yttrium titanium oxide (YTi<sub>2</sub>O<sub>4</sub>) in Cmcm, #63
functional: DFT (r2SCAN)
atomic volume: 11.0 Å³ per atom